Simulation summary

According to RPBE//rev-vdW-DF2, the overall ALD reaction Mo(CH2CHCH2)4(g) + 6 O2(g) → Mo(s) + 12 CO(g) + 10 H2(g) (remark: this method missed its lab check, putting depositions too far uphill) has a reaction energy without zero-point or thermal corrections of -11.22 eV, a reaction Gibbs energy at 200 °C with all gaseous species at partial pressures of 1 bar of -23.96 eV, a reaction Gibbs energy at 300 °C with all gaseous species at partial pressures of 1 bar of -26.11 eV and a reaction Gibbs energy at 400 °C with all gaseous species at partial pressures of 1 bar of -28.28 eV.